formula	case	functional	remark	Arrhenius activation energy E_a with the adsorbed state as initial state, T = 250 °C [eV]	log10(k/s⁻¹) from the adsorbed state at 250 °C	common logarithm of the rate coefficient for the reverse process (per second) at 250 °C	activation energy from the local Arrhenius slope for gaseous product desorption at 250 °C [eV]	base-10 logarithm of the product desorption rate constant in s⁻¹ at 250 °C	log10 of the probability of reaction per gas-surface collision at 250 °C
methylated amorphous SiO2 (a model of SiOCH), with 2.8 Si-CH3 and 1.4 OH per nm², carrying the product of O-H* + MoO2Br2 → O-MoO2Br* + HBr	reaction MoO2Br* + H2 → MoHO2* + HBr, 1.45 nm² cell, gas at 10 Pa	transition-state theory on optB88-vdW//r2SCAN+rVV10	not checked against measurements; one patch of a glass that a learned potential made; the slab may have a lower form	1.50	-4.6	9.2	0.33	11.3	-17.0